SnAuNb4C2 [P-6m2] / r²SCAN / wavelength of the dip in R(λ): 530 nm / reflectivity at the dip: 47 %
InKSiF6 [P312] / r²SCAN / electronic band gap at the r2SCAN level without SOC: 4.57 eV
IrInScO6 [P-31c] / r²SCAN shifted to the HSE06 gap / refractive index at 589 nm (E ⊥ c): 3.36 / real part of the refractive index for E ∥ c at 589 nm: 4.19
Ir3Mn [Pm-3m] / r²SCAN / 450 nm reflectance: 70 % / 550 nm reflectance: 66 % / 633 nm reflectance: 68 % / 650 nm reflectance: 70 %
RuTlCs2OF5 [I4mm] / r²SCAN shifted to the HSE06 gap / n∞: 1.74 / high-frequency dielectric constant: 3.01 / real part of the complex refractive index at 589 nm: 1.77 / birefringence Δn at long wavelengths: 0.132 / double refraction for 589 nm light: 0.146 / Abbe number Vd: 33
V2Be2O7 [C2/c] / r²SCAN shifted to the HSE06 gap / n∞: 2.03 / high-frequency dielectric constant: 4.11 / real part of the complex refractive index at 589 nm: 2.09 / birefringence Δn at long wavelengths: 0.052 / double refraction for 589 nm light: 0.060 / Abbe number Vd: 21
Au8Ag2Ni [C2/m] / r²SCAN / magnetic moment: 0.00 Bohr magnetons per atom
Mo2GaRbO8 [P-3m1] / r²SCAN / number of 4p electrons per rubidium atom in filled states: 6.0 / mean energy of the filled rubidium 4p states measured from the valence band edge: -7.93 eV / number of 4s electrons per gallium atom in filled states: 0.4 / mean energy of the filled gallium 4s states measured from the valence band edge: -6.26 eV / number of 4p electrons per gallium atom in filled states: 0.7 / mean energy of the filled gallium 4p states measured from the valence band edge: -4.25 eV